DFT results

DFT (LDA) gives a neutral Sn vacancy (site 3 of 5) in SiSn (Imm2) (30-atom cell) a calculated HOMO-LUMO gap of 0.000 eV.
DFT-PBEsol gives the neutral In vacancy (V_In) (next to 2 As and 2 P) in In3PAsSb (P-4m2) (calculated in a cell of 24 atoms) a calculated HOMO-LUMO gap of 0.000 eV.
DFT-HSE06 predicts that Pb7S3Se4 (C2/m) has a calculated HOMO-LUMO gap of 0.794 eV.
DFT-r2SCAN predicts that a neutral Co self-interstitial (Co_i) in CoTeBr (C2/m) (calculated in a cell of 36 atoms) has a calculated HOMO-LUMO gap of 0.000 eV.